DFT results

Calculations on indium gallium aluminum nitride (In$_2$GaAl$_3$N$_6$) (space group Cm) with LAK yield an electron band mass of 0.24 mₑ.

With SevenNet-l3i5 (machine-learned potential), we obtain for intermetallic CoCu (space group R$\bar{3}$m) a Debye temperature Θ$_D$ from the average sound velocity of 416.7 K.

Calculations on intermetallic NbWCo$_6$ (space group P$\bar{6}$m2) with DFT (PBEsol) (remark: doubtful) yield a magnetic moment per atom of 0.05 μB/atom.

Calculations on HfGeSi$_2$O$_8$ (space group C2/m) with PET-MAD-S 1.6 (machine-learned potential) yield a compression modulus of 264 GPa.

With rev-vdW-DF2, we obtain for tungsten molybdenum oxide (WMo$_3$O$_{12}$) (space group Pm) (uniaxial strain ε = -2.4% along [100]) a maximum first-shell W–neighbour separation r$_{max}$ of 1.960 angstrom and a ⟨ε$_⊥$⟩ of 0.870 %.

With DFT (PBEsol), we obtain for Al4P3As (space group Amm2) (+2.4% uniaxial strain along [010], other dimensions held) a computed E$_g$ of 1.20 eV.

Calculations on Ni$_2$PAs (space group Amm2) (Amm2 ordered phase, 50% dissimilar pairs) with DFT (PBE) (remark: doubtful: it includes the strain energy of another functional's geometry) yield an energy difference ΔE with respect to the Amm2 arrangement having 39% dissimilar-atom pairs of -1.961 meV atom⁻¹.

Calculations on spinel Sn$_3$N$_4$ with DFT (PBEsol) yield a V/N of 13.2 Å3/atom.

With DFT-LDA, we obtain for CuGeSSe (space group Pm) a V/N of 18.4 Å3/atom.

Calculations on GaLiSiO$_4$ (space group C2/m) with DFT (r2SCAN) yield a computed E$_g$ of 4.30 eV.

Calculations on AlIn5PAs5 (space group Pm) with DFT (PBE) (remark: doubtful: it includes the strain energy of another functional's geometry) yield a formation energy from the elements of -0.26 eV per atom.

With DFT (PBEsol), we obtain for titanium vanadium oxide (TiVO$_4$) (space group Cmmm) a N(E) within ~0.2 eV of E$_F$ of 0.460 states/eV per atom, a spin polarization near the Fermi level of 97.37 %, a largest local spin magnetic moment μ$_{spin}$ of 0.735 μ_B and an energy difference ΔE with respect to the Pmn21 phase of -39.86 meV atom⁻¹.